formula  space group  functional  remark  volume [A^3/atom]
Hf$_{2}$Zr$_{2}$TiCrN$_{6}$  C2, monoclinic  HSE06 hybrid DFT  not the ground state  11.0
Ti$_{4}$LiAg  P4/mmm, tetragonal  MACE-MPA-0 (machine-learned potential)  -  17.8